r2SCAN gives Sc2Ni4Ga3 [Cmce] a calculated density of 6.95 g/cm3, a formation energy with respect to competing phases of 40 meV atom⁻¹, an E_coh per atom of 4.47 eV per atom and a D(E_F) of 0.54 per eV per atom. r²SCAN+U gives Mg2Mo3O8 [P63mc] a calculated density of 5.41 g/cm3 and a formation energy with respect to competing phases of 68 meV atom⁻¹. r2SCAN gives Sc2CBi [P63/mmc] a calculated density of 6.86 g/cm3, a formation energy with respect to competing phases of -41 meV atom⁻¹, an E_coh per atom of 5.27 eV per atom and a D(E_F) of 0.28 per eV per atom. PBEsol predicts that ErRh2B2C [I4/mmm] has a calculated density of 9.44 g/cm3, a formation energy with respect to competing phases of 34 meV atom⁻¹ and a D(E_F) of 0.34 per eV per atom. r2SCAN predicts that Sr9Pb3O2 [P-3m1] has a calculated density of 5.51 g/cm3, a formation energy with respect to competing phases of 46 meV atom⁻¹ and an E_coh per atom of 3.46 eV per atom. r²SCAN+U predicts that Ba2LaCu2NbO8 [Ima2] has a calculated density of 6.64 g/cm3 and a formation energy with respect to competing phases of -18 meV atom⁻¹. r2SCAN gives HgCd2Te3 [Cmc21] a calculated density of 6.33 g/cm3, a formation energy with respect to competing phases of 8 meV atom⁻¹ and an E_coh per atom of 2.01 eV per atom. r2SCAN predicts that FeN [F-43m] has a calculated density of 5.31 g/cm3, a formation energy with respect to competing phases of -114 meV atom⁻¹ and an E_coh per atom of 4.88 eV per atom.